At the GGA-PBEsol level, Na on the Sr site (Na$_{Sr}$) (site 2 of 2) in ordered Ba$_{0.25}$Sr$_{0.75}$F$_2$ (R$\bar{3}$m, No. 166) (1 in every 9 substituted) shows a cell spin magnetic moment of 1 μB and a largest single-site spin moment (m$_{max}$) of 0.107 μB.

At the PBE+D3 level, In on the Sn site (In$_{Sn}$) (site 2 of 2) in MgCdSn$_2$O$_6$ (R3, No. 146) (In doping level: 25%) (remark: doubtful) shows a cell spin magnetic moment of 0.001 μB and a largest single-site spin moment (m$_{max}$) of 0.000 μB.

At the r²SCAN level, a neutral P vacancy in Al3PAs2 (I-4m2) (30-atom cell) shows a cell spin magnetic moment of 0.999 μB and a largest single-site spin moment (m$_{max}$) of 0.047 μB.

At the PBE+D3 level, a neutral Al vacancy (V$_{Al}$) in Ga$_2$Al$_2$SiO$_8$ (C2/m, No. 12) (26-site supercell) shows a cell spin magnetic moment of 3 μB and a largest single-site spin moment (m$_{max}$) of 0.396 μB.

According to GGA-PBE, a neutral Al vacancy (V$_{Al}$) in Y$_2$ScAlN$_4$ (P2/m, No. 10) (32-site supercell) (remark: doubtful: the moment doesn't fit the electron count, so bands are partly filled on this k-mesh) has a cell spin magnetic moment of 2.245 μB and a largest single-site spin moment (m$_{max}$) of 0.303 μB.

According to r²SCAN, a neutral S vacancy (V$_{S}$) (next to 4 Hg) in Hg$_2$Zn$_3$S$_2$Te$_3$ (Cm, No. 8) (30-site supercell) (remark: doubtful) has a cell spin magnetic moment of 0.222 μB and a largest single-site spin moment (m$_{max}$) of 0.021 μB.

At the vdW-DF-C09 level, P on the S site (P$_{S}$) (site 1 of 3) in ordered MoS$_{1.5}$Se$_{0.5}$ (P3m1, No. 156) (P doping level: 16.7%) (remark: doubtful) shows a cell spin magnetic moment of 0.160 μB and a largest single-site spin moment (m$_{max}$) of 0.102 μB.

At the GGA-PBEsol level, a neutral P vacancy (site 4 of 4) in Ga5AlP4As2 (P3m1) (36-atom cell) (remark: doubtful) shows a cell spin magnetic moment of 0.250 μB and a largest single-site spin moment (m$_{max}$) of 0.028 μB.